At the DFT (r2SCAN) level, the (001) surface of Ba2FeO4 in P21/c shows a surface energy per unit area of 0.6 J/m². At the DFT (r2SCAN) level, the (210) NaSrZrSbO$_{6}$ surface in F-43m (remark: may be polar) shows a surface energy per unit area of 1.6 J/m². At the DFT (r2SCAN) level, the (311) Ni$_{2}$Zn$_{3}$Si surface in Fd-3m (no spin) shows a surface energy per unit area of 1.6 J/m². According to DFT (r2SCAN), the (111) Ba(BF$_{4}$)F surface in Pmn2$_{1}$ has a surface energy per unit area of 0.3 J/m².